Bi_Sb (next to 3 Hf and 2 Mo) in Hf1 Mo1 Sb4 (No. 8) (1 of 32 replaced) was studied in rev-vdW-DF2 (remark: doubtful: it includes the strain energy of another functional's geometry), where its ΔE_sub equals 0.55 eV. Within PBEsol, Re_Sr in Cu1 O3 Sr2 (No. 71) (1 of 10 replaced) is found to have a ΔE_sub of 4.26 eV. Cu_Al in Al1 B2 (No. 191) (1 of 18 replaced) was studied in HSE06 (remark: doubtful: it includes the strain energy of another functional's geometry), where its ΔE_sub equals 0.55 eV. Within AM05, Al_Fe in Au1 Fe1 Zn1 (No. 129) (1 of 8 replaced) (remark: doubtful: it includes the strain energy of another functional's geometry) is found to have a ΔE_sub of -0.77 eV. Rb_Cs in Cd1 Ce1 Cs1 Se3 (No. 63) (1 of 6 replaced) was studied in PBEsol, where its ΔE_sub equals 0.20 eV. Within HSE06, Ga substituting for Cd (site 1 of 3) in Cd3ZnSe2Te2 (Pmm2) (1 in 12) is found to have a ΔE_sub of 1.23 eV. Within LAK, Cu substituting for Sn in rock-salt SnSe (Fm-3m) (1 in 16) (remark: doubtful: it includes the strain energy of another functional's geometry) is found to have a ΔE_sub of -0.65 eV. Cl_O (site 2 of 4) in Bi3 Ir1 O7 (No. 63) (1 of 28 replaced) was studied in PBEsol, where its ΔE_sub equals 1.91 eV. Cd_Fe in Al1 Bi2 Fe1 O6 (No. 148) (1 of 4 replaced) was studied in PBEsol (remark: not the ground state), where its ΔE_sub equals 0.78 eV. Pb_Ag (site 1 of 2) in Ag3 P1 Se4 (No. 121) (1 of 12 replaced) was studied in PET-OMAD-S (machine-learned potential), where its ΔE_sub equals -0.08 eV. Au_Mn in thortveitite-type Mn2P2O7 (1 of 8 replaced) was studied in PBEsol (remark: not the ground state), where its ΔE_sub equals 3.60 eV. In_Zn (site 3 of 3) in Cu1 Ga3 La2 Zn4 (No. 21) (1 of 12 replaced) was studied in r2SCAN (remark: doubtful), where its ΔE_sub equals -0.21 eV. Sb_S (site 5 of 7) in Hf1 S7 Se1 Sn3 (No. 8) (1 of 14 replaced) was studied in LDA (remark: doubtful: it includes the strain energy of another functional's geometry), where its ΔE_sub equals 1.60 eV. Within PET-OMat-S (machine-learned potential), In_Zn (next to 4 Ag and 8 Zn) in Ag4 Zn5 (No. 139) (1 of 15 replaced) is found to have a ΔE_sub of 0.48 eV. Pt_Pd (next to 3 Al and 8 Mg) in Al1 Ga1 Mg4 Pd2 (No. 187) (1 of 8 replaced) was studied in r²SCAN+SOC, where its ΔE_sub equals -0.94 eV. Ag substituting for Mg in MgYCuP2 (P3m1) (1 in 9) was studied in PBEsol (remark: doubtful), where its ΔE_sub equals 1.25 eV.